Computed values

formula  system  method  remark  length of the new Si-Cl bond in the product [Å]  length of the new N-H bond in the product [Å]
a-Si<sub>3</sub>N<sub>4</sub> with coverages of 4.3 nm⁻² for F and 4.3 nm⁻² for NH  etch step (*N)2(*NH)SiF + HCl(g) → (*N)(*NH)SiClF + *NH (HCl breaking the Si-N back bond (to *N)), Si site, starting coordination 1 F (1.59 Å) + 3 N (1.69, 1.80, 1.84 Å), rupture of the 1.80 Å bond, lateral cell area 1.16 nm²  r2SCAN+rVV10  a ligand bridges two atoms, which the equation doesn't show; its edge-sharing tetrahedra may be unusually reactive; one patch of a glass that a learned potential made; one site of one small amorphous model; the surface is metastable, as it has a lower form  2.16  1.02